Simulation summary

At the LAK ΔSCF on r2SCAN geometries level, the metal atom (of those within 4 Å) whose 1s level changes most at interstitial H (charge +1) in InGaZnO4 (amorphous, quench rate = 3 K/ps) (remark: not checked against measurements; a learned potential made the glass; without the cell's charged background, about 0.2 eV higher per unit of positive charge; most sites include a lasting rearrangement of the glass) shows a mean Zn 2p core-level binding-energy shift over 6 Zn sites (relative to the Zn mean in the defect-free film) of 0.17 eV, a lowest Zn 2p chemical shift from the mean zinc binding energy in the defect-free film (6 sites where the atom is zinc) of -0.20 eV and a maximum ΔE_B(Zn 2p) over 6 Zn-occupied sites, referenced to the mean for Zn in the defect-free film of 0.72 eV. At the r2SCAN ΔSCF level, the nearest metal to an H on metal at interstitial H (charge -1) in amorphous In-Ga-Zn oxide (In:Ga:Zn = 3:1:1) (remark: not checked against measurements; a learned potential made the glass; without the cell's charged background, about 0.2 eV higher per unit of positive charge; some sites include a lasting rearrangement of the glass; most sites probably have a lower form) shows a mean Zn 2p core-level binding-energy shift over 4 Zn sites (relative to the Zn mean in the defect-free film) of 0.10 eV, a lowest Zn 2p chemical shift from the mean zinc binding energy in the defect-free film (4 sites where the atom is zinc) of -0.18 eV and a maximum ΔE_B(Zn 2p) over 4 Zn-occupied sites, referenced to the mean for Zn in the defect-free film of 0.37 eV. According to HSE06 ΔSCF on r2SCAN geometries, a Zn atom (neighbours O at 1.92, 1.94 and 1.94 Å; H at 1.64 Å; nearest metal Zn at 2.68 Å; 1.64 Å from the defect) at an O vacancy holding one H (charge -1; as H on metal; the missing O was bonded to 1 In and 3 Zn; nearest metals Zn at 1.5 Å, Zn at 1.8 Å, In at 2.0 Å, Zn at 2.5 Å and Zn at 3.1 Å) in amorphous ternary oxide containing indium and zinc in a mole ratio of 1 to 3 (remark: not checked against measurements; a learned potential made the glass; it may ionize in a larger cell; metals trap two of the electrons, and in HSE06 such forms are almost never as stable as charge +1; without the cell's charged background, about 0.2 eV higher per unit of positive charge) has an E_B(Zn 2p) − ⟨E_B(Zn 2p, defect-free film)⟩ of -0.03 eV. According to HSE06 ΔSCF on r2SCAN geometries, a Zn atom (neighbours O at 1.89, 1.96 and 1.99 Å; H at 1.76 Å; nearest metal Zn at 2.86 Å; 1.76 Å from the defect) at an O vacancy holding one H (charge +1; as H on metal; the missing O was bonded to 1 In and 2 Zn; nearest metals Zn at 1.9 Å, In at 2.0 Å, Zn at 2.0 Å, In at 3.2 Å and Zn at 3.3 Å) in amorphous In-Zn oxide (In:Zn = 1:2) (remark: not checked against measurements; a learned potential made the glass; without the cell's charged background, about 0.2 eV higher per unit of positive charge) has an E_B(Zn 2p) − ⟨E_B(Zn 2p, defect-free film)⟩ of 0.31 eV. At the PBEsol ΔSCF on r2SCAN geometries level, Ge on Zn's site in wurtzite ZnO (space group P63mc) (charge +2, atom: Zn with 4 O at 1.93 to 2.11 Å, 3.3 Å from the defect) (remark: such values missed their lab check, which had only other elements) shows a Zn 2p core-level shift relative to the perfect crystal of 1.01 eV. At the HSE06 ΔSCF on r2SCAN geometries level, a Zn atom (neighbours O at 1.91, 1.94, 1.96 and 2.32 Å; nearest metal Ga at 2.82 Å; 2.35 Å from the defect) at interstitial H (charge +1; as a hydroxyl; nearest metals Zn at 2.4 Å, Zn at 2.5 Å, Ga at 2.6 Å, Zn at 2.7 Å and In at 2.7 Å) in amorphous oxide with a metal composition of In:Ga:Zn = 1:3:2 (remark: not checked against measurements; a learned potential made the glass; without the cell's charged background, about 0.2 eV higher per unit of positive charge) shows an E_B(Zn 2p) − ⟨E_B(Zn 2p, defect-free film)⟩ of 0.68 eV. At the LAK ΔSCF on r2SCAN geometries level, a Zn atom (neighbours O at 1.91, 1.99 and 2.03 Å; H at 1.72 Å; nearest metal Ga at 3.12 Å; 1.72 Å from the defect) at an O vacancy holding one H (charge +1; as H on metal; the missing O was bonded to 1 In and 2 Ga; nearest metals Zn at 2.0 Å, In at 2.3 Å, Ga at 2.7 Å, Ga at 3.1 Å and Ga at 3.4 Å) in amorphous oxide with a metal composition of In:Ga:Zn = 1:4:1 (remark: not checked against measurements; a learned potential made the glass; includes a lasting rearrangement of the glass; without the cell's charged background, about 0.2 eV higher per unit of positive charge) shows an E_B(Zn 2p) − ⟨E_B(Zn 2p, defect-free film)⟩ of 0.11 eV. At the HSE06 ΔSCF on r2SCAN geometries level, a random atom in amorphous In-Zn oxide (In:Zn = 1:5) (defect-free) (remark: not checked against measurements; a learned potential made the glass) shows a Zn 2p core-level binding energy shift relative to the Zn average in the defect-free film (minimum over 4 sites) of -0.21 eV, a maximum ΔE_B(Zn 2p) over 4 sites, referenced to the mean for Zn in the defect-free film of 0.27 eV and a 1σ spread of the Zn 2p core-level binding-energy shift over 4 sites of 0.21 eV. At the HSE06 ΔSCF on r2SCAN geometries level, a metal with a share of the trapped electrons at an O vacancy (charge 0) in amorphous ternary oxide containing gallium and zinc in a mole ratio of 1 to 5 (remark: not checked against measurements; a learned potential made the glass) shows a maximum ΔE_B(Zn 2p) over 10 Zn-occupied sites, referenced to the mean for Zn in the defect-free film of 0.67 eV, a 1σ spread of the Zn 2p core-level binding-energy shift over 10 sites where that atom is Zn of 0.41 eV, a ΔE_B(Zn 2p) relative to the Zn average in the defect-free film (mean of the 3 sites coordinated to 2 O) of 0.63 eV and a ΔE_B(Zn 2p) relative to the Zn average in the defect-free film (mean of the 7 sites coordinated to 3 O) of 0.08 eV.